Simulation summary

HSE06 gives Ni2TiSi2 (space group P4/mbm) (remark: doubtful: it includes the strain energy of another functional's geometry) an enthalpy of formation of -0.52 eV per atom. r2SCAN predicts that AlGa3As2Sb2 (space group P3m1) has a lattice parameter a of 4.164 Å, a lattice constant c of 13.73 Å, a mass per unit volume of 5.070 g/cm3 and a mean NN distance of 2.525 Å. r2SCAN+D3(BJ) gives 2H-VTe2 (space group P63/mmc) a near-Fermi-level density of states (DOS, window half-width ≈ 0.2 eV) of 0.158 states/eV per atom, a DOS spin polarization near EF of 64.18 % and a largest single-site spin moment (m_max) of 1.264 μB. HISS+SOC predicts that WIrGe (space group F-43m) has an average volume per atom of 16.9 Å^3/atom. r2SCAN gives Zr4Ti2N3 (space group Cm) (same cell size and shape as Ti2Nb4N3) a λ of 0.607 and an electron mean free path λ (300 K) of 1.882 nm. PET-MAD-S 1.6 (machine-learned potential) gives SnInTi4C2 (space group P-6m2) a shear modulus (VRH average) of 89.45 GPa, a Young's modulus (Voigt–Reuss–Hill average) of 215.7 GPa, a stiffness matrix element C11 of 244.7 GPa, a stiffness matrix element C12 of 68.44 GPa, a stiffness matrix element C13 of 60.38 GPa and a stiffness matrix element C33 of 231.1 GPa. SOGGA gives AlIn3AsSb3 (space group Pm) an enthalpy of formation of -0.04 eV per atom. SevenNet-l3i5 (machine-learned potential) gives V2Si (space group I4/mcm) a stiffness matrix element C44 of 89.06 GPa, a Poisson's ratio νH in the Hill approximation of 0.326, a polycrystalline P-wave velocity of 7.457 km s⁻¹, a S-wave velocity of the polycrystalline material of 3.790 km s⁻¹ and an elastic Debye temperature θD of 534.9 K. PBEsol gives AlInZnSeS3 (space group P1) an average volume per atom of 22.9 Å^3/atom. PBEsol predicts that CdMgRb2F6 (space group Fm-3m) (ε_biax = +1.5% in the (001) plane) has an εs of 8.8. SevenNet-0 (machine-learned potential) gives Pt6Zn2N (space group P4/mmm) (remark: doubtful: it relaxed to a cell whose proportions differ from the given one's by over 8%) a stiffness matrix element C44 of 15.51 GPa, a Poisson's ratio νH in the Hill approximation of 0.410, a polycrystalline P-wave velocity of 4.512 km s⁻¹, a S-wave velocity of the polycrystalline material of 1.765 km s⁻¹ and an elastic Debye temperature θD of 246.8 K. HSE12s+SOC gives NbCoGe (space group P63mc) a calculated Eg of 0.00 eV. HSE06 predicts that CaZrHf2O7 (space group C2) (+2% biaxial strain in the (001) plane) has a calculated Eg of 5.99 eV. CHGNet 0.3.0 (machine-learned potential) gives SnMoW (space group I4/mmm) (remark: doubtful: it relaxed to a cell whose proportions differ from the given one's by over 8%) an average volume per atom of 19.8 Å^3/atom. PET-OMat-S (machine-learned potential) predicts that ZrCu3NiGa (space group R3m) has an average volume per atom of 13.8 Å^3/atom. PBEsol+DMFT predicts that lithium niobite (space group P63/mmc) has a largest screened d-shell local moment in the paramagnetic phase of 0.033 μB and a largest equal-time local magnetic moment of any d shell of 1.512 μB. HISS predicts that hexagonal Gd2O3 (space group P-3m1) has a maximum zone-centre phonon frequency ω_max of the modelled cell of 606.2 cm^-1 and a largest single-site spin moment (m_max) of 6.917 μB. PBEsol+D3(BJ) predicts that BiRb2SbO4 (space group C2) (+3% strain along [100], no Poisson relaxation) has a calculated direct band gap of 1.993 eV. HSE06 predicts that GaCuBeSe3 (space group Cm) has a lowest Γ-point phonon frequency excluding acoustic modes (imaginary reported as negative) of 69.63 cm^-1. optB88-vdW predicts that Mg3Sr2AsP7 (space group Cm) (remark: doubtful: it includes the strain energy of another functional's geometry) has an energy relative to the composition-weighted average of Sr5AsP7 and Mg5AsP7 in their Cm forms of 14.11 meV atom⁻¹. TASK gives LaHAt2 (space group P63/mmc) a calculated Eg of 3.80 eV. PET-OMat-S (machine-learned potential) gives ilmenite-type zinc metagermanate (ε_biax = +2.4% in the (0001) plane) an average volume per atom of 10.7 Å^3/atom. LDA gives ReNb2ZrS8 (space group P3m1) a magnetic moment of 0.00 μB per atom. PET-OMat-S (machine-learned potential) predicts that NiCuAl (space group Cmcm) (+1.2% biaxial strain in the (010) plane) has a lowest Γ-point phonon frequency excluding acoustic modes (imaginary reported as negative) of 53.39 cm^-1. r2SCAN gives 2H delafossite copper(I) aluminate (ε_biax = -2% in the (11-20) plane) a strain energy per atom of 13.66 meV atom⁻¹ and a ⟨σ∥⟩ (tension positive) of -11.06 GPa. HSE06 predicts that Sn2HfSe6 (space group C2/m) has a calculated direct band gap of 1.104 eV and a harmonic mean of the directional hole effective masses of 0.426 m_e. MACE-MPA-0 (machine-learned potential) predicts that Zr6C2B (space group P-31m) has a shear modulus (VRH average) of 46.59 GPa, a Young's modulus (Voigt–Reuss–Hill average) of 120.9 GPa, a stiffness matrix element C11 of 222.2 GPa, a stiffness matrix element C12 of 66.72 GPa, a stiffness matrix element C13 of 51.65 GPa and a stiffness matrix element C33 of 138.9 GPa. HSE06 gives ZnCaAsN (space group P4/nmm) a lowest Γ-point phonon frequency excluding acoustic modes (imaginary reported as negative) of -156.1 cm^-1. MS-PBEl gives iron monosilicide (space group Pm-3m) an enthalpy of formation of -0.46 eV per atom. Experiment gives FeSi (cubic, P213) a formation enthalpy of -80.4 kJ/mol. r2SCAN gives AlGa2InN2As2 (space group Pm) (same cell size and shape as InGa2AlN2P2) a near-Fermi-level density of states (DOS, window half-width ≈ 0.2 eV) of 0.098 states/eV per atom. PET-OMAD-S (machine-learned potential) gives SnSrN (space group P4/nmm) a shear modulus (VRH average) of 42.32 GPa, a Young's modulus (Voigt–Reuss–Hill average) of 104.4 GPa, a stiffness matrix element C11 of 100.8 GPa, a stiffness matrix element C12 of 40.08 GPa, a stiffness matrix element C13 of 33.37 GPa and a stiffness matrix element C33 of 187.6 GPa. rVV10 predicts that ZrSn2S3Se3 (space group P3m1) has a lowest Γ-point phonon frequency excluding acoustic modes (imaginary reported as negative) of 22.08 cm^-1.